- alpha-Al2O3 (space group R-3c), (0001) surface, 6.6 Å film: DFT-r2SCAN (remark: doubtful: it includes the strain energy of another functional's geometry) surface energy 1.69 J/m^2; vs lab value: Al2O3 (R-3c): mean surface energy 1 J/m² (from equilibrium with liquid nickel, sessile drop)